Computed values

Compound	Symmetry	System	Method	Remark	Result
Cl-covered Ir(100) at a coverage of 6.8 Cl atoms/nm², starting from the clean surface	-	reaction 1/2 Cl2(g) → Cl(surface), 1.18 nm² cell	RPBE//r²SCAN+rVV10	r2SCAN+rVV10 missed its lab check	mean energy of reaction for building up this coverage from zero -1.54 eV; mean reaction energy between 3.4 nm⁻² and this coverage -1.48 eV
unfunctionalized TiN(100)	-	ordered monolayer of the sulfonic acid C8H18O3S (R-SO3H → RSO3* + ½ H2, R = octyl)	rev-vdW-DF2	this kind of calculation missed its lab check	coverage Γ of lowest E per molecule (tested at 3.2, 3.74 and 4.48) 3.20 molecules/nm²
baddeleyite-type hafnia	-	defect pair of Ti on the Hf site and Ba on the Hf site (TiHf–BaHf), charge -1, spin 1/2, about C1 symmetry, nucleus: Hf with 7 O at 2.01 to 2.32 Å, 2.11 Å from the atom with the most spin	r²SCAN on HSE06 geometries	this charge is never the stable one; the isotropic part lacks core polarization	isotropic hyperfine coupling constant of ¹⁷⁷Hf -15.0 MHz; ¹⁷⁷Hf anisotropic hyperfine parameter b (A∥ = a + 2b) -0.46 MHz
(0001) surface of β-Si3N4 with NH2 and NH coverages of 6.0 and 6.0 nm⁻²	-	Ta atom (in C8H21N3Ta; bonded to 3 N, and to N of the surface) of the adsorbed product of the step N-Ta(NtBu)(NEt2)2* + NH3 → N-Ta(NtBu)(NH2)(NEt2)* + HNEt2 (earlier: Ta(NtBu)(NEt2)3 binds at N-H and loses NEt2 as HNEt2), coverage 0.67 per nm²	PBEsol ΔSCF on r²SCAN+rVV10 geometries	its lab check passed, but had no case like this; its calibration, in a metal, may not carry over; the product may have lower forms; less sure for a transition metal in a compound	Ta 4f7/2 binding energy (referenced to the vacuum level of the adsorbate-free surface, calibrated to one measured line) 28.01 eV
CH3CH(ads) → CH3C(ads) + H(ads) on Al-terminated NiAl(100)	-	-	rev-vdW-DF2	this method missed its lab check	reaction barrier measured from the adsorbed reactant 1.40 eV
α-cristobalite SiO2(101) with 4.9 single silanols per nm²	-	reaction Fe(CO)5 → Fe(CO)4* + CO (neutral ligand's displacement), 1.63 nm² cell	ωB97M-V//r²SCAN+rVV10	not checked against measurements	forward reaction barrier from the adsorbed state 1.65 eV; transition state energy with respect to the isolated reactants 1.10 eV; Eb,rev referenced to the adsorbed products 0.59 eV; overall barrier height, largest energy difference between any state and a later, higher one, counting desorption 1.65 eV
wurtzite GaN with Ca on 8.33% of the cation sites and Zr on 8.33% of the cation sites	-	(0001) film at -2% biaxial strain, one quasi-random Ga40Ca4Zr4N48 cell, uniform polarization reversal through the layered hexagonal structure	r²SCAN+rVV10	-	volume per cation site at the transition state 24.11 Å³; c/a at the transition state 1.698; computed energy gap (at the transition state) 1.92 eV
Si on Hf's site near the interface of monoclinic HfO2(001) on amorphous SiO2	-	1.3 Å into the monoclinic HfO2 from interface 1, at a site bonded to 7 O	HSE06	one site in one model; this method missed its lab check	Hubbard U of the defect level, U_eff, with q = 0 as the middle charge state 4.49 eV; Hubbard U of the defect level, U_eff, with q = -1 as the middle charge state -0.71 eV
clean Ru(0001) surface	-	band of the rock of CH3 bonded to O (2 modes per cell) at the reacting site before the step OMe* → O* + CH3* (earlier: OMe is adsorbed alone), 1.0 nm² cell	PBEsol	not checked against measurements	infrared band strength per cell for out-of-plane polarisation 0.0 km/mol
the aqueous cleavage of the Si-O bond of Si(CH2CH2CF3)(OH)2-OSiH3 (a cluster model of a low-k film or a silane's monolayer) by HF with H3O⁺	-	3 further explicit waters, etchant at 1 mol/L, its parts already together, associative path	ωB97M-V/SMD//B3LYP-D4	this method missed its lab check	electronic energy of the entrance-channel complex relative to the separated-reactant asymptote -44.4 kJ mol⁻¹; electronic energy ΔE of transition state 1 (3 hydrogen transfers and Si–F bond formation) referenced to the free reactants -11.2 kJ mol⁻¹; electronic energy of INT1 (adduct) relative to the isolated reactants -57.0 kJ mol⁻¹; electronic energy of TS2 (H transfer) relative to the separated reactants -22.2 kJ mol⁻¹; electronic energy of the second intermediate (adduct) relative to the isolated reactants -28.8 kJ mol⁻¹; electronic energy of TS3 (H transfer) relative to the separated reactants -24.0 kJ mol⁻¹
zinc-blende GaP	F-43m	Sb on Ga's site, in its lowest form at each charge	r2SCAN	not checked against measurements	principal value of the isotropic elastic dipole tensor, P, for q = 0 (positive = expansive) 10.0 eV
α-Al2O3	R-3c	Mg on Al's site next to N on O's site, charge +3, C1 symmetry	HSE06 at r²SCAN's lattice	-	average distance between the defect N atom and 2 neighboring O atoms 1.344 angstrom
α-In2Se3-type In2S2Se monolayer ordered S-In-Se-In-S upward	-	uniform polarization reversal at fixed lattice, at the transition state	r²SCAN+rVV10	not checked against measurements	largest In–Se interatomic distance for In with 6 neighbours 2.99 angstrom
surface reaction Rh(CH2CHCH2)(CO)2(ads) + O(ads) → Rh(CO)2(ads) + CH2CHCH2O(ads) on Rh(111)	-	-	harmonic transition-state theory on optB88-vdW//rev-vdW-DF2	the same calculation in rev-vdW-DF2 missed its lab check on barriers; a ligand is bound by another atom than usual; the saddle is only one stage's, and another may be higher; DFT didn't follow the whole path	log10 kb (s⁻¹ per site, unit coverages) at 300 °C 5.9
amorphous In-Ga-Zn-O (In:Ga:Zn = 3:2:1)	-	O atom (bonded to 3 In and 1 Ga; 2.68 Å from the defect) at an O vacancy holding two H (charge +2; as one H on metal and a hydroxyl; the missing O was bonded to 3 In and 1 Ga; nearest metals In at 2.1 Å, In at 2.2 Å, Ga at 2.4 Å, In at 2.4 Å and Ga at 3.7 Å)	HSE06 on r²SCAN geometries	such values missed their lab check; a learned potential made the glass	¹⁷O NMR quadrupolar coupling parameter C_Q 2.58 MHz
an O vacancy near the interface of HfO2/SiO2 on Si(001)	-	3.6 Å into the amorphous HfO2 from interface 3, the second interface of SiO2 with HfO2, at a site bonded to 3 Hf	HISS	one site in one model; shallow levels aren't counted; a lower structure may be missing	preferred charge state for a Fermi level at the Si valence-band edge 2 e; stable charge state with the Fermi level at the conduction band minimum of Si 0.00 e